Calculated properties

## Hf2TiTe6 [P-3m1], Se atom occupying a Te lattice site (site 1 of 3), substitution level 1/24
BEEF-vdW results
energy of substitution: -0.78 eV

## Ba2RuN2 [I4/mmm], Lu atom occupying a Ba lattice site, substitution level 1/10
DFT-LDA results
remark: doubtful: it includes the strain energy of another functional's geometry
energy of substitution: -0.81 eV

## Pd13B2 [P-1], Ga atom occupying a B lattice site, substitution level 1/4
HSE06 hybrid DFT results
energy of substitution: 1.02 eV

## Ga5Al2As6Sb [R3m], Mg substituting for Al (next to 4 As), 1 in 6
r2SCAN meta-GGA results
energy of substitution: 0.60 eV

## HfIrCu4 [F-43m], Ta atom occupying a Hf lattice site, substitution level 1/4
r2SCAN meta-GGA results
energy of substitution: 0.70 eV

## SnSi2Ge3 [P2_1], Bi atom occupying a Sn lattice site, substitution level 1/4
SevenNet-l3i5 (machine-learned potential) results
energy of substitution: 0.65 eV

## LaFeSi2 [Cmcm], As atom occupying a Si lattice site (5-fold site), substitution level 1/16
r2SCAN meta-GGA results
energy of substitution: -0.20 eV

## GaSe [P-6m2], Pt substituting for Se (site 2 of 2), 1 in 16
r2SCAN+rVV10+SOC results
remark: doubtful: it includes the strain energy of another functional's geometry
energy of substitution: 1.97 eV

## ZrNi4In [F-43m], Ga substituting for In, 1 in 4
PET-OMAD-S (machine-learned potential) results
energy of substitution: -0.30 eV

## Hf4SeS [P-6m2], Cl atom occupying a S lattice site, substitution level 1/4
r2SCAN meta-GGA results
energy of substitution: 1.93 eV

## VW2B2 [P4/mbm], Sn atom occupying a vanadium lattice site, substitution level 1/6
r2SCAN+SOC results
energy of substitution: 4.69 eV

## CuAlSeTe [I2_12_12_1], Bi atom occupying a Se lattice site, substitution level 1/8
SevenNet-0 (machine-learned potential) results
energy of substitution: 1.98 eV

## PtAgF4 [Fmmm], Hg atom occupying an Ag lattice site, substitution level 1/4
r2SCAN meta-GGA results
energy of substitution: -0.63 eV

## Ti3SnC [C2/m], vanadium atom occupying a Ti lattice site (site 2 of 2), substitution level 1/18
HSE06 hybrid DFT results
energy of substitution: 0.50 eV

## Nb4MoSi3 [C2/c], W atom occupying a Mo lattice site, substitution level 1/4
r2SCAN+rVV10 results
energy of substitution: 0.25 eV

## RhCuAl2 [Fm-3m], Sn substituting for Al, 1 in 16
r2SCAN meta-GGA results
energy of substitution: 1.71 eV